{"compound": "tetragonal V5Ge2B", "space_group": "I4/mcm", "system": "(101) facet", "method": "r2SCAN", "workfunction [eV]": 3.9}
{"compound": "orthorhombic molybdenum cobalt boride MoCoB2", "space_group": "Pnma", "system": "(210) facet", "method": "r2SCAN", "workfunction [eV]": 4.7}